First-principles data

r²SCAN run on tetragonal KOsF8 in P4/nmm finished: nearest neighbours (Os–F) = 1.89 Å, nearest neighbours (K–F) = 2.89 Å
r²SCAN+rVV10 run on Cs2LiNpBr6 in Fm-3m finished: nearest neighbours (Li–Br) = 2.70 Å, nearest neighbours (Np–Br) = 2.86 Å, nearest neighbours (Cs–Br) = 3.93 Å
r²SCAN+U run on orthorhombic iron(III) niobate (FeNbO4) in Pnc2 finished: nearest neighbours (Nb–O) = 1.88 Å, nearest neighbours (Fe–O) = 2.00 Å
r²SCAN+rVV10 run on monoclinic LiNpCl5 in C2/c finished: nearest neighbours (Li–Cl) = 2.35 Å, nearest neighbours (Np–Cl) = 2.57 Å
r²SCAN+rVV10 run on orthorhombic La4As3F in Cmmm finished: nearest neighbours (La–F) = 2.95 Å, nearest neighbours (La–As) = 2.99 Å
r²SCAN run on ZrCu9In2 in R-3m finished: nearest neighbours (Cu–Cu) = 2.44 Å, nearest neighbours (Cu–In) = 2.80 Å, nearest neighbours (Zr–Cu) = 2.84 Å
r²SCAN+rVV10 run on LiTlOsCl6 in P-31c finished: nearest neighbours (Os–Cl) = 2.34 Å, nearest neighbours (Li–Cl) = 2.51 Å, nearest neighbours (Tl–Cl) = 3.10 Å
r²SCAN run on tetragonal BaNiAuGa2 in P4/nmm finished: nearest neighbours (Ni–Ga) = 2.43 Å, nearest neighbours (Au–Ga) = 2.65 Å, nearest neighbours (Ba–Ni) = 3.36 Å
r²SCAN run on orthorhombic KBiHg2F8 in Pmmm finished: nearest neighbours (Hg–F) = 2.29 Å, nearest neighbours (Bi–F) = 2.31 Å, nearest neighbours (K–F) = 2.55 Å
r²SCAN run on rhombohedral Li4Ce3ZrSe8 in R-3m finished: nearest neighbours (Zr–Se) = 2.79 Å, nearest neighbours (Li–Se) = 2.83 Å, nearest neighbours (Ce–Se) = 2.95 Å
r²SCAN run on rhombohedral MgIr3Si7 in R-3c finished: nearest neighbours (Ir–Si) = 2.42 Å, nearest neighbours (Mg–Ir) = 3.04 Å
r²SCAN run on monoclinic IrPtGe2 in P21/m finished: nearest neighbours (Ir–Ge) = 2.44 Å, nearest neighbours (Pt–Ge) = 2.51 Å